Computed values

G0W0 from r2SCAN run on delta-WN [P-6m2] finished: G0W0 electron lifetime at 2 eV = 5.4 fs, single-shot GW inelastic MFP of excited electrons at 2 eV = 2.6 nm, single-shot GW inelastic MFP of excited electrons at 5 eV = 0.6 nm, G0W0 hole lifetime at 2 eV = 6.5 fs, inelastic scattering length of holes at 2 eV in the G0W0 approximation = 2.7 nm